Simulation summary

We ran DFT-LDA on a sheet of CoC2N2S2 (+1% biaxial strain in its plane) and found that its magnetic moment is 0.14 μ_B/atom.
We ran revPBE on InGa7P8 (P3m1) (+3% biaxial strain in the (0001) plane, other dimensions held) and found that its calculated E_g (direct) is 0.795 eV.